Cd3SSeTe (P3m1), neutral Cd vacancy (next to 3 Se and 1 Te), 24-atom cell, from the pure elements | GGA-PBE | E_f 2.7 eV
In3GaAl2Sb6 (#115), neutral Sb vacancy defect (Vac_Sb) (site 3 of 3), 24-atom cell, chemical potentials of the pure elements | GGA-PBEsol | E_f 2.3 eV
Ti2TaNbRu4 (#123), neutral Ti antisite on the Nb site (Ti_Nb), 32-atom cell, chemical potentials of the pure elements | r2SCAN meta-GGA (remark: doubtful: it includes the strain energy of another functional's geometry) | E_f -1.4 eV
Nb, neutral lattice vacancy (Vac_Nb), 32-atom cell, chemical potentials of the pure elements | rSCAN (remark: doubtful: it includes the strain energy of another functional's geometry) | E_f 2.6 eV [experiment: Nb (Im-3m): vacancy formation energy = 2.6 eV (monovacancy formation enthalpy, positron annihilation)]
NbWReS6, neutral S vacancy defect (Vac_S) (next to 2 Nb and 1 W) in a sheet, 27-atom cell, chemical potentials of the pure elements | DFT-LDA (remark: doubtful: it includes the strain energy of another functional's geometry) | E_f 3.4 eV
GeBi4Te7 (#164), neutral Te vacancy defect (Vac_Te) (site 4 of 4), 36-atom cell, chemical potentials of the pure elements | r2SCAN+rVV10 (remark: doubtful) | E_f 2.1 eV
MgGeO3 (#12), neutral O vacancy defect (Vac_O) (next to 3 Ge and 1 Mg), 30-atom cell, chemical potentials of the pure elements | PBE+D3(BJ) (remark: doubtful: it includes the strain energy of another functional's geometry) | E_f 4.3 eV
rutile RhO2, neutral interstitial H (H_i), in the oxygen-rich limit, using a cell of 24 atoms | SevenNet-l3i5 (machine-learned potential) | E_f -1.0 eV
Rb2CaZnF6 (P4/mmm), neutral Rb vacancy, 30-atom cell, from the pure elements | GGA-PBEsol | E_f 5.9 eV
HfNbN2 (#156), neutral N vacancy defect (Vac_N), 36-atom cell, chemical potentials of the pure elements | SevenNet-0 (machine-learned potential) | E_f 2.7 eV
Hf2ZrSeS5, neutral Se-on-S antisite (site 2 of 3) in a sheet, 36-atom cell, from the pure elements | GGA-PBE (remark: doubtful: it includes the strain energy of another functional's geometry) | E_f 0.4 eV
Sr2CaO3 (#164), neutral Ca antisite on the Sr site (Ca_Sr), biaxial ε∥ = -2.4% in (0001) ({111} in cubic indices), 24 atoms/cell, μi from the pure elements | DFT-LDA (remark: doubtful: it includes the strain energy of another functional's geometry) | E_f -0.2 eV
Be12Pt (#139), neutral interstitial C (C_i), in the platinum-rich limit, using a cell of 52 atoms | PW91 (remark: doubtful: it includes the strain energy of another functional's geometry) | E_f 3.1 eV
Hg4GaVO8 (#22), neutral interstitial Cu (Cu_i), 28-atom cell, chemical potentials of the pure elements | GGA-PBEsol | E_f 0.7 eV
PtPdS4, neutral Pt vacancy in a sheet, 36-atom cell, from the pure elements | GGA-PBEsol | E_f 4.2 eV
WMoSTe3 (P3m1), neutral Mo vacancy, 24-atom cell, from the pure elements | PET-OMat-S (machine-learned potential) (remark: doubtful: it includes the strain energy of another functional's geometry) | E_f 3.4 eV
NbWS4, neutral S vacancy defect (Vac_S) (next to 1 Nb and 2 W) in a sheet, 36-atom cell, chemical potentials of the pure elements | GGA-PBE | E_f 2.7 eV
NbMoS2Se2 (#156), neutral S antisite on the Nb site (S_Nb), in-plane strain: -0.8% biaxial, plane: (0001), cell size: 24 atoms, μi = μi(pure element) | PBE+D3(BJ) | E_f 4.5 eV
Ga2AlPAs2 (#44), neutral P vacancy defect (Vac_P), 30-atom cell, chemical potentials of the pure elements | GGA-PBE | E_f 3.6 eV
Mo4Se3S5 (#8), neutral Se antisite on the Mo site (Se_Mo) (site 1 of 4), 24-atom cell, chemical potentials of the pure elements | PBE+D3(BJ) | E_f 5.8 eV
Ga3P2Bi (I-4m2), neutral Ga vacancy (next to 2 Bi and 2 P), 30-atom cell, from the pure elements | GGA-PBE | E_f 0.8 eV
Mo2GaC MAX phase (#194), neutral Mo vacancy defect (Vac_Mo), 32-atom cell, chemical potentials of the pure elements | GGA-PBE (remark: doubtful: it includes the strain energy of another functional's geometry) | E_f 1.0 eV
delta-AuSn, neutral Au vacancy defect (Vac_Au), in the gold-rich limit, using a cell of 32 atoms | MACE-MPA-0 (machine-learned potential) | E_f 0.5 eV
TaSi4C5 (#156), neutral Si vacancy defect (Vac_Si) (site 1 of 4), 40-atom cell, chemical potentials of the pure elements | GGA-PBEsol | E_f 6.8 eV
rutile IrO2, neutral O vacancy defect (Vac_O), in the oxygen-rich limit, using a cell of 24 atoms | r2SCAN meta-GGA (remark: doubtful: it includes the strain energy of another functional's geometry) | E_f 3.6 eV
Zr2GeSiO8 (#82), neutral O vacancy defect (Vac_O) (next to 1 Si), 24-atom cell, chemical potentials of the pure elements | GGA-PBE (remark: doubtful: it includes the strain energy of another functional's geometry) | E_f 5.4 eV
RuPtCu2Al8 (#21), neutral Pt antisite on the Cu site (Pt_Cu) (next to 8 Al and 2 Ru), 36-atom cell, chemical potentials of the pure elements | DFT-LDA (remark: doubtful: it includes the strain energy of another functional's geometry) | E_f -1.3 eV
Sc3AlN4 (#215), neutral N vacancy defect (Vac_N), 32-atom cell, chemical potentials of the pure elements | PET-OMat-S+D3(BJ) (machine-learned potential) | E_f 3.6 eV
CSi7 (#38), neutral Si vacancy defect (Vac_Si) (site 5 of 5), in the carbon-rich limit, using a cell of 32 atoms | GGA-PBEsol | E_f 1.3 eV
KNiPS4 (#136), neutral K vacancy defect (Vac_K), 28-atom cell, chemical potentials of the pure elements | WC (remark: doubtful: it includes the strain energy of another functional's geometry) | E_f 3.3 eV
SnSi2C3 (#156), neutral Si antisite on the Sn site (Si_Sn), 54-atom cell, chemical potentials of the pure elements | PW91 (remark: doubtful: it includes the strain energy of another functional's geometry) | E_f -3.5 eV
BaRh2AsP (#107), neutral P antisite on the As site (P_As), 25-atom cell, chemical potentials of the pure elements | SevenNet-l3i5 (machine-learned potential) | E_f -0.3 eV